Calculated properties

PW91+U gives Bi4Pt4Gd3La (P-43m) a net magnetization of 1.75 μB per atom.
PET-OMat-S (machine-learned potential) predicts that PdNi2Pt2 (Cm) has a cell volume per atom of 13.8 Å³ per atom.
DFT (PBEsol) gives a (11-20) film of ScAlN2 (about 8 Å thick ({110} on the underlying cubic axes), with Ga for the outermost Al) a valence band maximum below the vacuum level of 3.77 eV.
DFT-LDA gives a Fe atom occupying a Co lattice site (site 1 of 2) in NiCo3Si8 (Cmmm) (1 in 6) an average DOS within approximately ±0.4 eV of the Fermi level of 0.324 states/eV per atom.
DFT (PBEsol) gives the (11-20) surface of CaCd2As2 (P-3m1) (6.6 Å film) a surface energy γ of 0.76 J/m^2.
LDA (VWN) predicts that the (0001) surface of 4H-Cu (P63/mmc) (10.3 Å film) (remark: doubtful: it includes the strain energy of another functional's geometry) has a surface energy γ of 1.82 J/m^2. In experiments on Cu (Fm-3m), the mean surface energy is 1.65 J/m² (solid-vapor).
r2SCAN meta-GGA gives a neutral Si antisite on the N site (site 2 of 4) in ZnMgSi2N4 (P2_1) (32-atom cell, from the pure elements) (remark: doubtful: it includes the strain energy of another functional's geometry) an E_f of 6.32 eV.
HSE06 hybrid DFT predicts that a sheet of ordered Sb2Se1.5Te1.5 (C2/m) (2 layers) has a calculated VBM–CBM gap of 0.57 eV. Experiment gives bulk Sb2Se1.5Te1.5 (alloy) an optical gap of 0.09 eV (optical properties).
vdW-DF-cx gives HfTi2NiSi4 (Pm) (remark: doubtful: it includes the strain energy of another functional's geometry) a formation energy from the elements of -0.56 eV/atom.
DFT-LDA gives a Cl atom occupying a Se lattice site in a sheet of Ti4S4TeSe3 (1 in 9) (remark: doubtful) a work function Φ of 5.52 eV.
HSEsol predicts that a Sb atom occupying a Te lattice site in wurtzite magnesium telluride (1 in 18) has a calculated maximum gap around the Fermi energy of 2.107 eV, a calculated HOMO-LUMO gap of 0.556 eV, a total magnetization of the cell of 1 μB and a maximum local spin moment of 0.289 μB. In the lab, undoped MgTe (β, wurtzite, P63mc) shows a band gap of 3.49 eV (direct).
DFT (PBE) gives the neutral O vacancy (site 1 of 4) in Si3CO8 (C2) (24-atom cell, from the pure elements) (remark: doubtful: it includes the strain energy of another functional's geometry) an E_f of 4.75 eV.
PET-MAD-S 1.6+D3(BJ) (machine-learned potential) predicts that a sheet of Sb4S3Se3 (Pm) (1 layer) has a cleavage energy Ecl of 0.47 J/m^2.
DFT (PBEsol) gives an Al atom occupying a Si lattice site in beta-YDS (1 in 6) a substitution energy E_sub of 2.80 eV.
PBE+D3(BJ) gives a neutral S antisite on the Sb site in Bi2Sb2STe5 (P-1) (30-atom cell) (remark: doubtful: the moment doesn't fit the electron count, so bands are partly filled on this k-mesh) a total magnetization of the cell of 0.826 μB and a maximum local spin moment of 0.162 μB.
PET-OMAD-S (machine-learned potential) gives the neutral Al vacancy (next to 8 Al and 4 Ti) in Al12MoWTi2 (I4/mmm) (32-atom cell, from the pure elements) an E_f of 1.83 eV.